crystal, space group, functional, result
SrLi2Te2, "I4/mmm, tetragonal", DFT-PBEsol, energy of formation -1.23 eV per atom
Sr2Ca2Sb2S, "I4/mmm, tetragonal", DFT-r2SCAN, lowest optical phonon at the zone centre (negative if imaginary) 48.47 cm⁻¹
Sr3GeO, "Imma, orthorhombic", DFT-HSE06, energy of formation -1.46 eV per atom
BaCaTiSnO6, F-43m, mBEEF, energy of formation -2.88 eV per atom
Cd6PbTe7, "R3m, rhombohedral", DFT-PBEsol, mean electron mass 0.13 electron masses
GaAlTe3, "Cmc21, orthorhombic", SCAN+rVV10, volume 29.2 Å³ per atom
Hf2ZrWN4, "P3m1, trigonal", DFT-r2SCAN, resistivity at 300 K 64.8 μΩ cm
NaLiRaSnSe4, "I-4, tetragonal", DFT-PBEsol, bulk modulus 31 GPa